Simulation summary

B substituting for Si at the coincidence interface of tetragonal MoSi2(110) with TiN(001), one impurity atom per 1.06 nm², near-coincidence match of 6:12 surface cells, in-plane rotation 1.7°, misfit accommodated by straining TiN 2.7% and -3.8% / PBEsol (remark: the same calculation in r2SCAN missed its lab check; an idealized interface, with no sites tried inside the TiN) / Rice-Wang change in the work of separation per solute atom (negative if embrittling) (solute on the MoSi2 fracture surface): 0.75 eV
As-doped Σ7 (321)[-111] symmetric tilt grain boundary in bcc Mo, 0.93 nm² per solute atom / RPBE (remark: only its sign in r2SCAN was checked against measurements) / Rice-Wang change in the work of separation per solute atom (negative if embrittling) (solute at its most stable site on either fracture surface): -1.68 eV
P segregant at the Σ11 (332)[1-10] STGB in fcc Cu, 1.20 nm² per solute atom / r2SCAN (remark: only its sign was checked against measurements) / Rice-Wang change in the work of separation per solute atom (negative if embrittling) (solute at its most stable site on either fracture surface): -0.85 eV / change in the work of separation per area (solute at its most stable site on either fracture surface): -0.11 J/m²
Mo substituting for Al at the Σ5 (310)[001] symmetric tilt grain boundary in L12 Al3Sc, one solute atom per 1.06 nm² / RPBE (remark: not checked against measurements) / Rice-Wang change in the work of separation per solute atom (negative if embrittling) (solute left where the cleavage finds it): 1.01 eV